Compound; Symmetry; Case; Functional; Result
trigonal CsPbInBr₆; P312; -; GGA-PBEsol; m_e* 0.95 m_e
BaGa₃Al; -; thin film exposing the (100) face, about 11 Å thick; GGA-PBEsol; vacuum work function 3.58 eV